First-principles data

PBEsol predicts that ordered K$_{4}$Zn$_{0.5}$Hg$_{0.5}$PAs (space group Pm) has an average distance from Hg to its 2 nearest neighbors of 2.431 Å and an average distance from Zn to its 2 nearest neighbors of 2.251 Å.